Calculated properties

Within r2SCAN+rVV10, Sr₂HgUS₅ [Cmc2₁, #36] is found to have an EFG V_zz (Hg) of 42.8 ×10²¹ V/m², a mercury electric field gradient (EFG) asymmetry parameter of 0.53, a magnitude of the Hg quadrupole coupling constant of 401 MHz and a highest zero-field quadrupole resonance frequency of the Hg nuclei of 210 MHz.
alpha-quartz-type AlPO₄ (at 300 K) was studied in r²SCAN, where its 100 × τ_4ph⁻¹/τ_total⁻¹ for heat-carrying modes equals 5 and its tunnelling contribution as a percentage of thermal conductivity equals 8.
tetragonal scheelite BiVO₄ was studied in GW (G₀W₀@r2SCAN), where its computed lowest direct bandgap equals 3.37 eV, its computed band-gap energy (incl. SOC) equals 3.16 eV and its computed minimum direct band gap with spin-orbit coupling equals 3.23 eV.
VAuGa₂ [P4/mmm, #123] was studied in r2SCAN+SOC, where its magnetocrystalline anisotropy K equals -1.62 MJ/m³ and its magnetocrystalline anisotropy (MCA) equals -0.62 meV per magnetic atom.
The S_N defect in Ca₄(CN₂)N₂ [Pnma, #62] (site 4c at 0.5 0.25 0.62, in the growth that favours it most) was studied in r2SCAN with HSE06 band edges (remark: further charges may be stable), where its defect formation enthalpy with the Fermi energy at midgap equals 0.95 eV.
Within r2SCAN+rVV10, PuHCl₃ [P1̄, #2] is found to have a saturation magnetization of 0.50 T.
the LaOBr(001)–Au(111) interface was studied in r2SCAN+rVV10, where its interfacial spacing d equals 3.15 angstrom.
ScPt4In3 [I4/mmm] was studied in r²SCAN, where its EFG V_zz (Pt) equals 0.84 ×10²¹ V/m² and its platinum electric field gradient (EFG) asymmetry parameter equals 0.37.
Within r2SCAN with HSE06 band edges, the Ba_Sn defect in Ruddlesden–Popper Ba₃Sn₂O₇ (in the growth that favours it most) (remark: further charges may be stable) is found to have a defect formation enthalpy with the Fermi energy at midgap of 4.68 eV.
NbVFe₂ [P4/mmm, #123] was studied in r²SCAN, where its spin stiffness D equals 1160 meV Å² and its exchange stiffness coefficient equals 21 pJ/m.
Within r²SCAN, MnNiGa₂ [P4/mmm, #123] is found to have a universal anisotropy index A^U of 3.1.
Hole-type charge carriers in LiAlCl₄ [P2₁/c, #14] was studied in r2SCAN+SOC (remark: The holes are so heavy that they may hop rather than move in bands, which the calculation assumes), where its maximum PF/τ at room temperature equals 6.6 ×10¹⁰ W/(m K² s), its maximum PF/τ at 600 K equals 7.5 ×10¹⁰ W/(m K² s) and its maximum PF/τ at 900 K equals 7.5 ×10¹⁰ W/(m K² s).
Within r2SCAN+rVV10, cubic FeCo(110)/tetragonal Pb₂ZrTiO₆(100) [perovskite (110)] is found to have a potential step due to the interface dipole of 2.01 eV.
FeCl₆ [P1̄, #2] was studied in r2SCAN+U+rVV10 shifted to the HSE06 gap, where its computed E_onset − E_g equals 0.10 eV, its direct absorption onset at α = 10 μm⁻¹ equals 1.47 eV and its α_direct at λ = 589 nm equals 16 per μm.
Within r2SCAN+U, Mg2ScMoO6 [P1] is found to have an rms displacement of Mg along the a axis at 298 K of 0.071 angstrom, an rms displacement of Mg along the b axis at 298 K of 0.072 angstrom, a √⟨u_c²⟩ of Mg at 298 K of 0.075 angstrom, an rms displacement of Sc along the a axis at 298 K of 0.063 angstrom, an rms displacement of Sc along the b axis at 298 K of 0.064 angstrom and a √⟨u_c²⟩ of Sc at 298 K of 0.065 angstrom.
Ca₂Ag₂F₇ [C2/m, #12] was studied in r2SCAN shifted to the HSE06 gap, where its α_direct at λ = 589 nm equals 17 per μm and its ideal PCE at 0.5 μm absorber thickness (direct transitions only) equals 20.7 %.
Within r²SCAN, Pb3TiO5 [P21] is found to have a root-mean-square displacement of Pb along one axis at 298 K of 0.113 angstrom, a root-mean-square displacement of Ti along one axis at 298 K of 0.093 angstrom and a root-mean-square displacement of O along one axis at 298 K of 0.127 angstrom.
Pd(NO₃)₂ [P2₁/c, #14] (at 300 K) was studied in r2SCAN+rVV10, where its 100 × τ_4ph⁻¹/τ_total⁻¹ for heat-carrying modes equals 9 and its tunnelling contribution as a percentage of thermal conductivity equals 6.
Sc3Cu2Au [P-3m1] was studied in r²SCAN, where its EFG V_zz (Au) equals -0.51 ×10²¹ V/m², its gold electric field gradient (EFG) asymmetry parameter equals 0.00, its magnitude of the Au quadrupole coupling constant equals 6.76 MHz and its highest zero-field quadrupole resonance frequency of the Au nuclei equals 3.38 MHz.
Within r²SCAN, LaMg₄Pt₂ [P4₂/mnm, #136] is found to have a lanthanum electric field gradient (EFG) asymmetry parameter of 0.19.
half-Heusler GdNiBi was studied in r2SCAN+SOC, where its μ_orb of Gd (spins ∥ [1 1̄ 1]) equals -0.003 μB and its μ_orb of Gd (spins ∥ [110]) equals -0.007 μB.
Within r²SCAN, Ba₃YbRuIrO₉ [P6₃mc, #186] is found to have a magnitude of the Ir quadrupole coupling constant of 707 MHz and a highest zero-field quadrupole resonance frequency of the Ir nuclei of 355 MHz.
chalcopyrite BeSiN2 [I-42d] was studied in r²SCAN, where its largest linear electro-optic coefficient equals 0.18 pm/V, its max. electro-optic FOM (n³r) equals 1.60 pm/V and its maximum electro-optic figure of merit n³r/ε (ε along the field) equals 0.19 pm/V.
Within r²SCAN, Ir₃Ga₂B [Pmm2, #25] is found to have an EFG V_zz (B) of -0.37 ×10²¹ V/m² and a boron electric field gradient (EFG) asymmetry parameter of 0.88.
Ir₃ZnAl₂ [P4/mmm, #123] was studied in r²SCAN, where its lowest plasmon energy ħω_pl equals 20.39 eV and its width of the energy range where the principal components of Re ε differ in sign equals 0.00 eV.
Within r2SCAN+U, EuGeS₃ [P1̄, #2] is found to have a Curie–Weiss temperature of 2.2 K.
Within r²SCAN, the 197Au Mössbauer spectrum of Ba3Au2Ga4 [C2/m] is found to have a quadrupole splitting (QS) at the Au site of 3.65 mm/s, an EFG V_zz (Au) of 33.7 ×10²¹ V/m² and a gold electric field gradient (EFG) asymmetry parameter of 0.36.
ZrIrZn₁₁ [C2/m, #12] was studied in r²SCAN, where its EFG V_zz (Ir) equals 3.90 ×10²¹ V/m² and its iridium electric field gradient (EFG) asymmetry parameter equals 1.
Within HSE06+SOC, electrons in the conduction band of MgHfF₆ [Fm3̄m, #225] is found to have a thermoelectric power (TEP) at 600 K with doping of 1e+18 per cubic centimetre of -560 μV/K, a thermoelectric power (TEP) at 600 K with doping of 1e+19 per cubic centimetre of -365 μV/K, a thermoelectric power (TEP) at 600 K with doping of 1e+20 per cubic centimetre of -190 μV/K and a thermoelectric power (TEP) at 600 K with doping of 1e+21 per cubic centimetre of -110 μV/K.
BaIr₂Zn [R3̄m, #166] was studied in r²SCAN, where its EFG V_zz (Ir) equals 15.6 ×10²¹ V/m² and its iridium electric field gradient (EFG) asymmetry parameter equals 0.00.
Ca₆MgRh₂ [Immm, #71] was studied in r²SCAN, where its magnetic moment equals 0.00 μB per atom.
Within r²SCAN, RbLi₂Ga₂(BO₃)₃ [P2/c, #13] (at 600 K) is found to have a lattice thermal conductivity along the a axis of 1.4 W/m·K and a b-direction phonon thermal conductivity k_ph of 1.6 W/m·K.